Computed values

β-phase Ga2O3 (C2/m) at a doping level of 3.2×10²¹ cm⁻³ (Ce substituting for 8.33% of the Ga atoms), ordered array of neutral impurities, 6 nearest-neighbor O, pure host's r2SCAN lattice, spin-orbit coupling neglected
functional: TASK on r2SCAN geometries
remark: not checked against measurements; dopant states pin the Fermi level, so the carrier count is an estimate; the valence band edge is ill-defined
mean energy of the minority-spin Ce f level in the conduction band (above the valence band edge): 6.62 eV
bottom of the minority-spin Ce f level in the conduction band (above the valence band edge): 6.25 eV
top of the minority-spin Ce f level in the conduction band (above the valence band edge): 7.54 eV
filling of the minority-spin Ce f level in the conduction band: 0.0 %
share on Ce of the minority-spin Ce f level in the conduction band: 89 %

monoclinic β-Ga2O3 (C2/m) with 2.5% of the Ga atoms replaced by Ce (9.5×10²⁰ cm⁻³), ordered array of neutral impurities, 6 nearest-neighbor O, pure host's r2SCAN lattice, spin-orbit coupling neglected
functional: TASK on r2SCAN geometries
remark: not checked against measurements; dopant states pin the Fermi level, so the carrier count is an estimate; the valence band edge is ill-defined
mean energy of the minority-spin Ce f level in the conduction band (above the valence band edge): 6.43 eV
bottom of the minority-spin Ce f level in the conduction band (above the valence band edge): 6.16 eV
top of the minority-spin Ce f level in the conduction band (above the valence band edge): 6.84 eV
filling of the minority-spin Ce f level in the conduction band: 0.0 %
share on Ce of the minority-spin Ce f level in the conduction band: 87 %